| crystal | symmetry | case | functional | remark | result |
|---|---|---|---|---|---|
| Co4 Ni1 Pd1 | Amm2 | - | PET-OMat-S (machine-learned potential) | - | formation energy per atom 0.04 eV atom⁻¹ |
| ordered Mg0.5Zn0.5O | P-6m2 | - | DFT-PBEsol | - | volume 11.2 Å3/atom |
| Hf1 Mg2 Ni4 Zr1 | Cmmm | - | DFT-r2SCAN | - | density of electronic states g(E) within roughly 0.4 eV on either side of the Fermi level 0.701 states/eV per atom; MgZrNi2–MgHfNi2 mixing energy (P4/mmm endmembers as reference) 1.068 meV atom⁻¹ |
| Al2 C3 N3 Zr8 | P-3m1 | neutral nitrogen-site vacancy (site 1 of 2), supercell size: 48 atoms | DFT-r2SCAN | - | density of electronic states g(E) within roughly 0.4 eV on either side of the Fermi level 0.312 states/eV per atom |
| Au1 Ti2 | I4/mmm | (0 0 1) face, film thickness 11.1 Å | HSE03 | - | calculated band-gap energy 0.00 eV |
| Mg1 Pt4 Sc5 | P4/mmm | (1 0 1) face, film thickness 9.8 Å | mBEEF | - | density of electronic states g(E) within roughly 0.2 eV on either side of the Fermi level 0.751 states/eV per atom |
| H2 Ra2 Te1 | I4/mmm | (1 0 1) face, film thickness 8.5 Å | DFT-HSE06 | - | CBM depth below vacuum 0.73 eV |
| As2 La1 Pd2 Sr1 | Imm2 | - | DFT-PBEsol | - | formation energy per atom -1.12 eV atom⁻¹ |
| Ag2 Ba2 Se5 Th1 | C2/m | (0 1 0) face, film thickness 4.3 Å | HISS | - | calculated band-gap energy 3.06 eV |
| Al1 In3 P3 Sb1 | Cm | - | DFT-r2SCAN | - | a-axis length 15.54 angstrom; lattice parameter b 4.225 angstrom; c-axis lattice parameter 7.282 angstrom |
| Br2 S2 Zr1 | P-1 | two-dimensional (2D) nanosheet, 4-layer-thick film | r²SCAN+D3(BJ) | - | CBM depth below vacuum 4.60 eV |
| ordered GeSe0.75Te0.25 | P2_1/m | two-dimensional (2D) nanosheet, thickness 1 layer | DFT (LDA) | doubtful: it relaxed to a cell whose proportions differ from the given one's by over 8% | CBM depth below vacuum 3.58 eV |
| Mg6Pd2Cu | P-3m1 | (11-20) surface, 4.6 Å film | optB88-vdW | - | density of electronic states g(E) within roughly 0.2 eV on either side of the Fermi level 0.513 states/eV per atom |
| Mn4 Mo1 V5 | P4/mmm | (1 0 1) face, film thickness 8.5 Å | DFT-r2SCAN | - | mean nearest-neighbour distance 2.376 angstrom; slab thickness between the outermost nuclei 7.693 angstrom; shortest interatomic distance 2.272 angstrom |
| Co2 Ge2 Ni1 Pd1 | P3m1 | - | HISS | - | calculated band-gap energy 0.00 eV |
| MoSSe | R3m | sheet, 4 layers | optB88-vdW | doubtful | CBM depth below vacuum 3.99 eV |
| Ag3 P1 Se4 | P-43n | substitutional molybdenum impurity at the phosphorus site, substitution level 1/4 | DD-RSH-CAM | doubtful: a hybrid seldom loses a moment, so this one has probably kept a false state from its start | calculated maximum gap around the Fermi energy 0.703 eV; calculated electronic gap between occupied and empty levels 0.000 eV; cell spin magnetic moment 0.000 μ_B; maximum local spin moment 0.000 μ_B |
| As2 Na1 Pt1 Rb1 | C2/c | neutral sodium-site vacancy, supercell size: 30 atoms | DFT-r2SCAN | - | average outward displacement of the defect's nearest neighbors 0.047 angstrom; maximum host-atom displacement 0.275 angstrom |
| H1 La1 O1 | F-43m | - | DFT-HSE06 | - | calculated maximum gap around the Fermi energy 4.794 eV; calculated electronic gap between occupied and empty levels 4.794 eV |
| Mo4 Re1 S9 Te1 | Cm | two-dimensional (2D) nanosheet, 2-layer-thick film | DFT-r2SCAN | - | density of electronic states g(E) within roughly 0.2 eV on either side of the Fermi level 0.322 states/eV per atom; spin polarization near EF 9.98 %; maximum local spin moment 0.444 μ_B |
| Ir5 Sc4 Ti1 | P4/mmm | substitutional zirconium impurity at the titanium site, substitution level 1/4 | DFT-r2SCAN | - | density of electronic states g(E) within roughly 0.4 eV on either side of the Fermi level 0.428 states/eV per atom |
| C1 Hf2 N1 | Pmm2 | substitutional oxygen impurity at the nitrogen site (site 3 of 4), substitution level 1/8 | DFT-r2SCAN | - | energy of substitution -1.28 eV |
| ordered GaSe0.375S0.625 | P3m1 | neutral selenium-on-sulfur antisite defect (site 3 of 5), 48-atom supercell, referenced to the pure elements | r²SCAN+D3(BJ) | - | formation enthalpy 0.29 eV |
| Al2 Mo1 Rh3 | P4/mmm | - | DFT-r2SCAN | - | a-axis length 2.868 angstrom; c-axis lattice parameter 9.938 angstrom; density ρ 9.318 g/cc; mean nearest-neighbour distance 2.585 angstrom; shortest interatomic distance 2.549 angstrom |